DFT results

PBEsol+DMFT run on MnP-type PdSi (space group No. 62), -2.4% uniaxial strain along [001] finished: calculated energy band gap = 0.00 eV; vs measured: unstrained PdSi (B31, Pnma): band gap 0 eV (a metal, no gap)
DFT-PBEsol run on SrSnTeO₆ (space group No. 149) finished: incompressibility = 95 GPa